With ωB97M-V//ωB97X-D3(BJ), we obtain for the gas-phase dissociation P(OEt)2⁺ → P(OEt)⁺ + OEt (remark: not checked against measurements; a structure keeps a stray imaginary mode) a dissociation energy at 0 K of 5.06 eV.